First-principles data

one Cd atom on free-standing single-layer 1T-PtSe<sub>2</sub> with one Pt atom removed
functional: HSE06+rVV10 on r2SCAN+rVV10 geometries
remark: not checked against measurements; may not be converged; a trap on the path costs more to leave; from below, a trap on the path costs more to leave; leaving the opening costs more
E<sub>a</sub> for penetration of the sheet from below, from the landing site: 0.99 eV